Computed values

crystal & symmetry & system & method & result & lab value \\
\hline
Li₈Cu₃AlSi₄ & P4̄3m, cubic & - & r²SCAN & average volume per atom 12.7 Å^3/atom & - \\
LaBe₂N₂ & I4/mcm, tetragonal & spin-orbit: if heavy & r²SCAN & electrical resistivity of a square nanowire 8 nm wide at 300 K (r2SCAN, with any SOC correction) 53.8 μΩ-cm & - \\
Ca₃LaO₄ & R3̄m, rhombohedral & - & r2SCAN, from the optical spectrum & Drude plasma energy ħω_p 3.07 eV & - \\
W₂Tc₃Al & P4/mmm, tetragonal & - & r²SCAN & density ρ 12.90 g/cm³; energy relative to competing phases -38 meV atom⁻¹; cohesive energy 6.65 eV per atom; density of states at the Fermi level 0.37 per eV per atom & - \\
TaON & Pbca, orthorhombic & wavelength: 193 & HSE06 with independent particles & optical absorption coefficient at 193 nm (HSE06 bands) 114.19 per μm; ε∞ (HSE06-IPA) 6.22; Abbe number from the HSE06 band structure 17.0 & - \\
BaSrAgInP₂H₂ & Pmna, orthorhombic & - & HSE & calculated band-gap energy 1.75 eV & - \\
Ag2ZnSnS4 & Pmn21 & - & r²SCAN & net magnetic moment μ 0.00 μB/atom & - \\
BaHg₅ & P6/mmm, hexagonal & - & r²SCAN & average volume per atom 28.4 Å^3/atom & - \\
Cs₃VTe₃S & Pnma, orthorhombic & temperature: 300 & r2SCAN+rVV10 & c-axis lattice thermal conductivity at 300 K from the Boltzmann transport equation with r2SCAN 0.21 W m-1 K-1 & - \\
L12 Cu₃Zn & - & spin-orbit: if heavy & phonons alone in r2SCAN, at 300 K & electron-phonon resistivity ρe-ph at T = 300 K 3.02 μΩ-cm; electron λ_mfp (300 K, r2SCAN, any SOC correction applied) 24.3 nm & - \\
Na₃W₂O₇ & P4₂/mnm, tetragonal & - & r2SCAN+rVV10 & ΔEf -2.31 eV per atom & - \\
Ta₂BBi & Cmcm, orthorhombic & gap: HSE06 & r2SCAN, with independent particles & absorber thickness for OD = 3 at λ = 193 nm 46 nm; optical constant n of the film at a wavelength of 193 nm 1.82; imaginary part of the film's refractive index at 193 nm 2.33 & - \\
SnO & Pca2₁, orthorhombic & - & r2SCAN+rVV10 & ΔEf -1.41 eV per atom & SnO (romarchite, P4/nmm): formation enthalpy = -1.481 eV/atom \\
HgCdAs₂P₂ & Pc, monoclinic & - & r2SCAN+rVV10 & density ρ 5.87 g/cm³; energy relative to competing phases 49 meV atom⁻¹; cohesive energy 2.59 eV per atom & - \\
NbMo₆N₄ & C2/m, monoclinic & - & r²SCAN & ΔEf -0.47 eV per atom & - \\
Gd5Sc3O12 & P-1 & - & r²SCAN & lowest zone-centre optical mode frequency 73 cm^-1 & - \\